{"formula": "Pb2Se3Sn4Te3", "sg": "P2/m, #10", "case": "biaxially strained by -3.6% in the (001) plane", "xc": "PBEsol", "longest Te bond length in the first coordination shell [angstrom]": 3.165, "lattice strain perpendicular to the (001) planes [%]": 4.027}
{"formula": "HgZn4Se4Te", "sg": "Imm2", "xc": "PBE", "longest Te bond length in the first coordination shell [angstrom]": 2.639}
{"formula": "Mo3Te8W", "sg": "Pmm2, #25", "case": "under uniaxial strain of -1% in the [001] direction", "xc": "rev-vdW-DF2", "longest Te bond length in the first coordination shell [angstrom]": 2.736, "mean transverse strain ε_trans [%]": 0.205}
{"formula": "Te (tellurium)", "sg": "C2/m, #12", "case": "at p = 1 GPa", "xc": "PBEsol", "remark": "doubtful", "longest Te bond length in the first coordination shell [angstrom]": 3.189}
{"formula": "Hg2Te3Zn", "sg": "Imm2, #44", "case": "under uniaxial strain of +2% in the [010] direction", "xc": "PBE", "longest Te bond length in the first coordination shell [angstrom]": 2.897, "mean transverse strain ε_trans [%]": -0.609}
{"formula": "O9TeW2", "sg": "Cmmm, #65", "case": "under uniaxial strain of -3.6% in the [100] direction", "xc": "PBE", "longest Te bond length in the first coordination shell [angstrom]": 1.918, "mean transverse strain ε_trans [%]": 0.515}
{"formula": "BaNiSTe", "sg": "Pmm2, #25", "case": "at p = 2 GPa", "xc": "PBEsol", "longest Te bond length in the first coordination shell [angstrom]": 2.511, "volumetric strain [%]": -3.471}
{"formula": "AuGaSeTe", "sg": "R3m", "case": "+1% biaxial strain in the (0001) plane", "xc": "PBEsol", "remark": "doubtful", "longest Te bond length in the first coordination shell [angstrom]": 2.897}
{"formula": "CdMnTe2", "sg": "Pmmm, #47", "xc": "PBEsol", "longest Te bond length in the first coordination shell [angstrom]": 2.936}
{"formula": "BeCSnTe", "sg": "I212121, #24", "case": "at p = 4.5 GPa", "xc": "r2SCAN", "longest Te bond length in the first coordination shell [angstrom]": 2.722, "volumetric strain [%]": -5.041}
{"formula": "Zn2SeTe", "sg": "Pm", "case": "-0.75% biaxial strain in the (001) plane", "xc": "r2SCAN", "longest Te bond length in the first coordination shell [angstrom]": 2.641, "lattice strain perpendicular to the (001) planes [%]": 0.426}
{"formula": "O9Te2V2", "sg": "Fdd2, #43", "case": "biaxially strained by -1.5% in the (001) plane", "xc": "PBEsol", "longest Te bond length in the first coordination shell [angstrom]": 1.937, "lattice strain perpendicular to the (001) planes [%]": 1.069}
{"formula": "FeTe", "sg": "Cmme", "case": "-1.2% biaxial strain in the (001) plane", "xc": "rev-vdW-DF2", "longest Te bond length in the first coordination shell [angstrom]": 2.530, "lattice strain perpendicular to the (001) planes [%]": 0.937}
{"formula": "W4Se7Te", "sg": "Pm", "case": "+1.6% biaxial strain in the (001) plane", "xc": "r2SCAN+D3(BJ)", "longest Te bond length in the first coordination shell [angstrom]": 2.715, "lattice strain perpendicular to the (001) planes [%]": -0.684}
{"formula": "BiGe2Sb3Te8", "sg": "Pm, #6", "case": "biaxially strained by -1.6% in the (001) plane", "xc": "rev-vdW-DF2", "longest Te bond length in the first coordination shell [angstrom]": 3.257, "lattice strain perpendicular to the (001) planes [%]": 1.851}
{"formula": "Pb4S2SeTe", "sg": "Pmm2, #25", "xc": "rev-vdW-DF2", "longest Te bond length in the first coordination shell [angstrom]": 3.110}
{"formula": "SSeTe2Zn4", "sg": "Amm2, #38", "xc": "PBEsol", "longest Te bond length in the first coordination shell [angstrom]": 2.609}
{"formula": "Ge3Se3SnTe", "sg": "Pm, #6", "case": "biaxially strained by +0.8% in the (001) plane", "xc": "rVV10", "longest Te bond length in the first coordination shell [angstrom]": 2.862}
{"formula": "S3TeW2", "sg": "Imm2, #44", "xc": "PBE+D3(BJ)", "longest Te bond length in the first coordination shell [angstrom]": 2.718}
{"formula": "GaIn3Se2Te2", "sg": "F222, #22", "case": "biaxially strained by +1% in the (100) plane", "xc": "PBE", "longest Te bond length in the first coordination shell [angstrom]": 2.840, "lattice strain perpendicular to the (100) planes [%]": -0.418}
{"formula": "Cd4HgMg2Te8Zn", "sg": "Imm2, #44", "case": "biaxially strained by -1% in the (001) plane", "xc": "PBE", "longest Te bond length in the first coordination shell [angstrom]": 2.868, "lattice strain perpendicular to the (001) planes [%]": 1.267}
{"formula": "Mo4Se7Te", "sg": "Cm, #8", "case": "under uniaxial strain of +2% in the [001] direction", "xc": "r2SCAN+D3(BJ)", "longest Te bond length in the first coordination shell [angstrom]": 2.716, "mean transverse strain ε_trans [%]": -0.390}
{"formula": "Cd4SSe2Te", "sg": "Pm", "case": "+2.25% biaxial strain in the (010) plane", "xc": "PBEsol", "longest Te bond length in the first coordination shell [angstrom]": 2.819, "lattice strain perpendicular to the (010) planes [%]": -2.243}
{"formula": "MgMnSeTe", "sg": "Pm, #6", "case": "under uniaxial strain of +2% in the [001] direction", "xc": "PBEsol", "longest Te bond length in the first coordination shell [angstrom]": 2.978, "mean transverse strain ε_trans [%]": -0.523}